Calculated properties

We ran PBE on ordered Ge₀.₅Si₀.₅O₂ [Cmmm] (-1.2% uniaxial strain along [100]) (remark: without LO-TO splitting) and found that its highest zone-center phonon frequency is 858 cm-1. When Mn₆ZnGeC₂ [P4/mmm] is calculated with LDA (remark: without LO-TO splitting), the highest zone-center phonon frequency is 771 cm-1. When PbFCl-type BaFI (-0.8% uniaxial strain along [100]) is calculated with PBEsol (remark: without LO-TO splitting), the highest zone-center phonon frequency is 245 cm-1. When MoAg [Cmmm] (+2.25% shear strain between [010] and [100]) is calculated with PET-MAD-S 1.6 (machine-learned potential) (remark: without LO-TO splitting), the highest zone-center phonon frequency is 183 cm-1.